r2SCAN meta-GGA predicts that KNaHgTe2 in P2/m, no. 10 has a formation energy of -0.84 eV per atom.
r²SCAN+rVV10 gives In2AlClF4 in P2, no. 3 a formation energy of -2.64 eV per atom.
r2SCAN meta-GGA predicts that Nb4B3C2 in Cmcm has a formation energy of -0.76 eV per atom.
r²SCAN+rVV10 predicts that LiTlCl2 in I4/mcm, no. 140 has a formation energy of -1.63 eV per atom.
r2SCAN meta-GGA gives Ba3Mg2(CO3)4(C2O4) in P-1, no. 2 a formation energy of -2.22 eV per atom.
r²SCAN+rVV10 gives LuHTe in P-6m2, no. 187 a formation energy of -1.23 eV per atom.
r2SCAN meta-GGA predicts that LaB3O6 in P21, no. 4 has a formation energy of -2.98 eV per atom.
r2SCAN meta-GGA predicts that VNiB2 in Pnma, no. 62 has a formation energy of -0.56 eV per atom.
r2SCAN meta-GGA gives LaPt3 in Pm-3m, no. 221 a formation energy of -0.88 eV per atom.
r²SCAN+rVV10 gives ilmenite-type NaNbO3 in R-3, no. 148 a formation energy of -2.77 eV per atom. Experimentally, NaNbO3 (rhombic, Pbcm) has a formation enthalpy of -1325 kJ/mol (298 K).
r2SCAN meta-GGA predicts that Zr5Tl3 in I4/mcm has a formation energy of -0.19 eV per atom.
r2SCAN meta-GGA gives MnHf3N4 in Pm-3m a formation energy of -1.64 eV per atom.
r2SCAN meta-GGA predicts that InAlSe3 in R3m has a formation energy of -0.83 eV per atom.
r2SCAN meta-GGA predicts that Rb2InGaF6 in Fm-3m, no. 225 has a formation energy of -2.77 eV per atom.
r2SCAN meta-GGA predicts that K2NiF4-type Ba2ZrO4 has a formation energy of -3.38 eV per atom.
r2SCAN meta-GGA predicts that OsBeSi in Fdd2 has a formation energy of -0.52 eV per atom.
r²SCAN+U gives Fe2V2O5F3 in Pm, no. 6 a formation energy of -2.37 eV per atom.
r2SCAN meta-GGA gives 1T-LiTiS2 a formation energy of -1.63 eV per atom.
r2SCAN meta-GGA gives KLaMg2Pb2 in P4/nmm, no. 129 (non-spin-polarized) a formation energy of -0.49 eV per atom.
r²SCAN+U gives NiCo2O4 in Imma, no. 74 a formation energy of -1.20 eV per atom.
r2SCAN meta-GGA predicts that double perovskite Sr2NiOsO6 in I4/m, no. 87 has a formation energy of -2.08 eV per atom.
r2SCAN meta-GGA gives MgBe2S4 in Pnnm, no. 58 a formation energy of -1.13 eV per atom.
DFT (PBE) gives LiGdTl in P63/mmc, no. 194 a formation energy of -0.29 eV per atom.
r²SCAN+U predicts that NbV3O6 in R32 has a formation energy of -2.57 eV per atom.